First-principles data

With r2SCAN on HSE06 geometries, we obtain for scandium substituting for hafnium (Sc<sub>Hf</sub>) in monoclinic HfO<sub>2</sub> [P2<sub>1</sub>/c, #14] (charge 0, spin 1/2, about C1 symmetry, nucleus: Hf with 7 O at 2.04 to 2.23 Å, 2.23 Å from the atom with the most spin) (remark: a lower, rearranged state exists; the isotropic part lacks core polarization) an isotropic hyperfine coupling constant of ¹⁷⁷Hf of -13.9 MHz and a dipolar ¹⁷⁷Hf hyperfine coupling constant T (A∥ = a<sub>iso</sub> + 2T) of -0.59 MHz.